First-principles data

| Crystal | Symmetry | System | Theory | Result | observed |
|---|---|---|---|---|---|
| MgC2 | P4_2/mnm | Co-for-Mg substitution, 1-in-16 replacement | HSE06 hybrid DFT | computed widest gap near the Fermi level 3.498 eV; computed gap between filled and empty levels 3.498 eV; net spin moment of the cell 1 μB; largest spin moment on one atom 1.014 μB | - |
| SrTiO3 | R-3c | neutral Sr monovacancy, 40 atoms/cell | DFT (PBEsol) | computed widest gap near the Fermi level 2.002 eV; computed gap between filled and empty levels 0.000 eV | undoped SrTiO3 (perovskite): band gap 3.2 eV (approximate value) |
| InGa5P4As2 | C222 | S-for-As substitution, 1-in-4 replacement | r2SCAN meta-GGA | computed widest gap near the Fermi level 1.222 eV; computed gap between filled and empty levels 0.000 eV | - |
| InRhF6 | R-3 | Ir substituting for Rh, 1 in 4 | DFT (PBEsol) | computed widest gap near the Fermi level 0.872 eV; computed gap between filled and empty levels 0.872 eV | - |
| W3Se2Te4 | P-6m2 | - | HSE06 hybrid DFT | computed widest gap near the Fermi level 0.632 eV; computed gap between filled and empty levels 0.632 eV | - |
| ordered CdSnAs1.5Sb0.5 | C2 | - | HISS+SOC | computed widest gap near the Fermi level 0.269 eV; computed gap between filled and empty levels 0.269 eV | - |
| Rb2Co2NiS4 | Fmmm | - | r²SCANh | computed widest gap near the Fermi level 1.286 eV; computed gap between filled and empty levels 1.286 eV; largest spin moment on one atom 1.070 μB | - |
| MgCN2 | R-3m | - | HSE06 hybrid DFT | computed widest gap near the Fermi level 5.083 eV; computed gap between filled and empty levels 5.083 eV | - |